Ti3Nb2Al2 (space group R-3m, rhombohedral) was studied in DFT-r2SCAN, where its cell length a equals 4.520 angstrom and its lattice parameter c equals 20.12 angstrom.